Within DFT-r2SCAN, Pd8Si2Te (space group C2/m) is found to have a colour CIELAB (L*) of 79, a colour CIELAB (a*) of 1, a colour CIELAB (b*) of 4 and a colour CIELAB (C*) of 4.

Within r²SCAN+rVV10, Ba4Pt2I (space group R-3m, #166) is found to have a colour CIELAB (L*) of 48, a colour CIELAB (a*) of 16, a colour CIELAB (b*) of 4 and a colour CIELAB (C*) of 17.

Within DFT-r2SCAN, LaRhAsO (space group P4/nmm, #129) is found to have a colour CIELAB (L*) of 69, a colour CIELAB (a*) of -5, a colour CIELAB (b*) of 4 and a colour CIELAB (C*) of 6.

CaMgPd (space group P-62m) was studied in DFT-r2SCAN, where its colour CIELAB (L*) equals 87, its colour CIELAB (a*) equals -2, its colour CIELAB (b*) equals 14 and its colour CIELAB (C*) equals 15.

Within DFT-r2SCAN, Sr3Rh2Sn4 (space group C2/m, #12) is found to have a colour CIELAB (L*) of 73, a colour CIELAB (a*) of 0.00, a colour CIELAB (b*) of 5 and a colour CIELAB (C*) of 5.

Y2Ir5Ga4 (space group Fmmm, #69) was studied in DFT-r2SCAN, where its colour CIELAB (L*) equals 78, its colour CIELAB (a*) equals 2, its colour CIELAB (b*) equals 2 and its colour CIELAB (C*) equals 3.

Within DFT-r2SCAN, YZr8 (space group I4/mmm) is found to have a colour CIELAB (L*) of 79, a colour CIELAB (a*) of 2, a colour CIELAB (b*) of 2 and a colour CIELAB (C*) of 3.

Hf4Ti3Nb (space group Pmm2, #25) was studied in DFT-r2SCAN, where its colour CIELAB (L*) equals 82, its colour CIELAB (a*) equals 0.00, its colour CIELAB (b*) equals 3 and its colour CIELAB (C*) equals 3.

Within DFT-r2SCAN, La3S5 (space group P6_3/mcm, #193) is found to have a colour CIELAB (L*) of 52, a colour CIELAB (a*) of -2, a colour CIELAB (b*) of -8 and a colour CIELAB (C*) of 8.

Within DFT-r2SCAN, Ta4AlC2As (space group P-6m2) is found to have a colour CIELAB (L*) of 75, a colour CIELAB (a*) of 1, a colour CIELAB (b*) of 1 and a colour CIELAB (C*) of 1.

LaMg2Ru (space group Cmcm, #63) was studied in DFT-r2SCAN, where its colour CIELAB (L*) equals 81, its colour CIELAB (a*) equals -1, its colour CIELAB (b*) equals 5 and its colour CIELAB (C*) equals 5.

Ba2Zn4SnSi3 (space group P-4m2) was studied in DFT-r2SCAN, where its colour CIELAB (L*) equals 76, its colour CIELAB (a*) equals 0.00, its colour CIELAB (b*) equals -5 and its colour CIELAB (C*) equals 5.